Calculated properties

AlN (wurtzite), Mg content 25% and Ta content 12.5% of cation sites, (0001) film, +2% biaxial strain, one Al₃₀Mg₁₂Ta₆N₄₈ SQS by DFT-r2SCAN (remark: the same calculation in r2SCAN+rVV10 missed its lab check) => piezoelectric coupling coefficient k_t^2 27.3 %
hexagonal wurtzite Al₀.₇₅Sc₀.₂₅N with compensating cation and N vacancies at sublattice site fractions of 4.17% and 4.17% respectively, fully relaxed, single Al₃₄Sc₁₂N₄₆ SQS by DFT-PBEsol (remark: the same calculation in r2SCAN+rVV10 missed its lab check) => piezoelectric coupling coefficient k_t^2 29.1 %
wurtzite GaN with Zn on 16.7% of the cation sites and Hf on 16.7% of the cation sites, (0001) film at 0% biaxial strain, one quasi-random Ga32Zn8Hf8N48 cell by DFT-PBEsol (remark: not checked against measurements) => piezoelectric coupling coefficient k_t^2 7.0 %
AlN (wurtzite), Mg content 16.7% and Ti content 16.7% of cation sites, (0001) film, -2% biaxial strain, one Al₃₂Mg₈Ti₈N₄₈ SQS by DFT-PBEsol (remark: the same calculation in r2SCAN+rVV10 missed its lab check) => piezoelectric coupling coefficient k_t^2 6.0 %
scandium-doped wurtzite AlN (50% of cation sites), (0001) film, +1% biaxial strain, one Al₂₄Sc₂₄N₄₈ SQS by r2SCAN+rVV10 (remark: this method missed its lab check) => piezoelectric coupling coefficient k_t^2 47.1 %
scandium-doped wurtzite GaN (50% of cation sites), (0001) film, +1% biaxial strain, one Ga₂₄Sc₂₄N₄₈ SQS by DFT (LDA) (remark: not checked against measurements) => piezoelectric coupling coefficient k_t^2 38.8 %
ZnS in the wurtzite structure, unstrained by DFT (LDA) (remark: not checked against measurements) => piezoelectric coupling coefficient k_t^2 0.3 %
wurtzite Al0.67Sc0.33N with La on 4.17% of the cation sites, stress-free, one quasi-random Al30Sc16La2N48 cell by DFT-HSE06 (remark: the same calculation in r2SCAN+rVV10 missed its lab check) => piezoelectric coupling coefficient k_t^2 19.3 %
wurtzite AlN doped with Zn on 6.25% of cation sites and charge-compensated by vacancies on 2.08% of the N sites, fully relaxed, single Al₄₅Zn₃N₄₇ SQS by DFT-r2SCAN (remark: the same calculation in r2SCAN+rVV10 missed its lab check) => piezoelectric coupling coefficient k_t^2 7.1 %
wurtzite ZnO, (0001) film at -3% biaxial strain by DFT (LDA) (remark: not checked against measurements) => piezoelectric coupling coefficient k_t^2 3.8 %
AlN (wurtzite), Be content 8.33% and Hf content 8.33% of cation sites, fully relaxed, single Al₄₀Be₄Hf₄N₄₈ SQS by DFT-r2SCAN (remark: the same calculation in r2SCAN+rVV10 missed its lab check) => piezoelectric coupling coefficient k_t^2 6.3 %
wurtzite-type Al₀.₇₅Sc₀.₂₅N doped with hafnium on 8.33% of the cation sites and carbon on 8.33% of the anion sites, fully relaxed, single Al₃₂Sc₁₂Hf₄C₄N₄₄ SQS by DFT-PBEsol (remark: the same calculation in r2SCAN+rVV10 missed its lab check) => piezoelectric coupling coefficient k_t^2 20.5 %
magnesium-doped wurtzite BeO (8.33% of cation sites), fully relaxed, single Be₄₄Mg₄O₄₈ SQS by DFT-HSE06 (remark: not checked against measurements) => piezoelectric coupling coefficient k_t^2 1.5 %
wz-AlN with Si and compensating vacancies on 6.25% and 2.08% of the cation lattice sites, respectively, (0001) film, +3% biaxial strain, one Al₄₄Si₃N₄₈ SQS by DFT-r2SCAN (remark: the same calculation in r2SCAN+rVV10 missed its lab check) => piezoelectric coupling coefficient k_t^2 14.5 %
wurtzite AlN with Mg on 25% of the cation sites and Hf on 25% of the cation sites, stress-free, one quasi-random Al24Mg12Hf12N48 cell by DFT-r2SCAN (remark: the same calculation in r2SCAN+rVV10 missed its lab check) => piezoelectric coupling coefficient k_t^2 32.5 %
AlN (wurtzite), Li content 4.17% and Si content 8.33% of cation sites, fully relaxed, single Al₄₂Si₄Li₂N₄₈ SQS by DFT-HSE06 (remark: the same calculation in r2SCAN+rVV10 missed its lab check) => piezoelectric coupling coefficient k_t^2 6.9 %
wurtzite Al0.67Sc0.33N with Ga on 16.7% of the cation sites, (0001) film at -3% biaxial strain, one quasi-random Al24Sc16Ga8N48 cell by DFT-r2SCAN (remark: the same calculation in r2SCAN+rVV10 missed its lab check) => piezoelectric coupling coefficient k_t^2 4.8 %
wz-AlN:B (16.7 at.% of cations) with B in unbroken [0001] columns, Al₄₀B₈N₄₈ supercell, zero stress by DFT-HSE06 (remark: the same calculation in r2SCAN+rVV10 missed its lab check) => piezoelectric coupling coefficient k_t^2 6.5 %
wurtzite-type AlN with indium on 16.7% of the cation sites, segregated to every second (0001) plane, Al₄₀In₈N₄₈ supercell, zero stress by DFT-PBEsol (remark: the same calculation in r2SCAN+rVV10 missed its lab check) => piezoelectric coupling coefficient k_t^2 5.6 %
AlN (wurtzite), Ca content 4.17% and Ti content 4.17% of cation sites, fully relaxed, single Al₄₄Ca₂Ti₂N₄₈ SQS by DFT (LDA) (remark: the same calculation in r2SCAN+rVV10 missed its lab check) => piezoelectric coupling coefficient k_t^2 9.5 %
GaN (wurtzite), Mg content 4.17% and Zr content 4.17% of cation sites, fully relaxed, single Ga₄₄Mg₂Zr₂N₄₈ SQS by DFT (LDA) (remark: not checked against measurements) => piezoelectric coupling coefficient k_t^2 2.7 %
boron-doped wurtzite AlN (4.17% of cation sites), fully relaxed, single Al₄₆B₂N₄₈ SQS by DFT-r2SCAN (remark: the same calculation in r2SCAN+rVV10 missed its lab check) => piezoelectric coupling coefficient k_t^2 5.9 %
scandium-doped wurtzite AlN (16.7% of cation sites), fully relaxed, single Al₄₀Sc₈N₄₈ SQS by r2SCAN+rVV10 (remark: this method missed its lab check) => piezoelectric coupling coefficient k_t^2 12.6 %
GaN (wurtzite), Zn content 16.7% and Si content 16.7% of cation sites, (0001) film, +2% biaxial strain, one Ga₃₂Zn₈Si₈N₄₈ SQS by DFT (LDA) (remark: not checked against measurements) => piezoelectric coupling coefficient k_t^2 2.9 %
AlN (wurtzite), Ca content 8.33% and Si content 8.33% of cation sites, (0001) film, +2% biaxial strain, one Al₄₀Ca₄Si₄N₄₈ SQS by DFT (LDA) (remark: the same calculation in r2SCAN+rVV10 missed its lab check) => piezoelectric coupling coefficient k_t^2 14.4 %
wurtzite Al0.83Sc0.17N with La on 16.7% of the cation sites, stress-free, one quasi-random Al32Sc8La8N48 cell by DFT-PBEsol (remark: the same calculation in r2SCAN+rVV10 missed its lab check) => piezoelectric coupling coefficient k_t^2 13.4 %
AlN (wurtzite), Zn content 8.33% and Hf content 8.33% of cation sites, (0001) film, +1% biaxial strain, one Al₄₀Zn₄Hf₄N₄₈ SQS by r2SCAN+rVV10 (remark: this method missed its lab check) => piezoelectric coupling coefficient k_t^2 11.3 %
cadmium-doped wurtzite ZnS (25% of cation sites), fully relaxed, single Zn₃₆Cd₁₂S₄₈ SQS by DFT-r2SCAN (remark: not checked against measurements) => piezoelectric coupling coefficient k_t^2 0.6 %
magnesium-doped wurtzite BeO (25% of cation sites), fully relaxed, single Be₃₆Mg₁₂O₄₈ SQS by DFT-PBEsol (remark: not checked against measurements) => piezoelectric coupling coefficient k_t^2 6.5 %
wurtzite Al0.75Sc0.25N with Hf on 2.08% of the cation sites and C on 2.08% of the anion sites, stress-free, one quasi-random Al35Sc12HfCN47 cell by DFT (LDA) (remark: the same calculation in r2SCAN+rVV10 missed its lab check) => piezoelectric coupling coefficient k_t^2 22.1 %
ytterbium-doped wurtzite GaN (25% of cation sites), fully relaxed, single Ga₃₆Yb₁₂N₄₈ SQS by DFT-PBEsol (remark: not checked against measurements) => piezoelectric coupling coefficient k_t^2 7.9 %
lanthanum-doped wurtzite GaN (16.7% of cation sites), (0001) film, -2% biaxial strain, one Ga₄₀La₈N₄₈ SQS by DFT-PBEsol (remark: not checked against measurements) => piezoelectric coupling coefficient k_t^2 1.1 %